First-principles data

Sr4GeS5 (I4) / HSE12s / electron effective mass: 0.44 m_e
Li$_2$AlInSeS$_3$ (P1, No. 1) / r²SCAN+D4 / electron effective mass: 0.37 m_e
BaPbSn$_2$F$_8$ (Imm2, No. 44) / GGA-PBEsol / electron effective mass: 1.23 m_e
Mg3Zn4S7 (R3m) / AM05 / electron effective mass: 0.20 m_e
ZnAl$_2$HfN$_4$ (I-42m, No. 121) / GGA-PBEsol / electron effective mass: 0.49 m_e
Be2Zn3S4Te (R3m) / r²SCAN / electron effective mass: 0.24 m_e
RbZnP (P6$_3$/mmc, No. 194) / GGA-PBEsol / electron effective mass: 0.14 m_e
CdYAsSe (R3m, No. 160) / vdW-DF-cx / electron effective mass: 0.16 m_e
Zr$_2$HgI$_2$Br$_2$ (C2/m, No. 12) / r²SCAN+rVV10 / electron effective mass: 0.94 m_e
ordered Li2Te0.5Se0.5S2 (C2/m) / optB88-vdW / electron effective mass: 0.43 m_e
CaB$_2$SiS$_6$ (P1, No. 1) / HSE06 / electron effective mass: 0.47 m_e
SrPb$_2$Br$_5$Cl (Cm, No. 8) / GGA-PBEsol (remark: doubtful) / electron effective mass: 0.73 m_e
LiMgTlO$_3$ (Imm2, No. 44) / rSCAN / electron effective mass: 0.26 m_e
KGaSe2 (I4/mcm) / MS-PBEl / electron effective mass: 0.44 m_e
Ca$_2$LaTaSe$_6$ (R-3, No. 148) / r²SCAN (remark: doubtful) / electron effective mass: 0.50 m_e
Sr$_2$Ca$_2$IBr$_7$ (Cm, No. 8) / r²SCAN+D3(BJ) (remark: doubtful) / electron effective mass: 0.79 m_e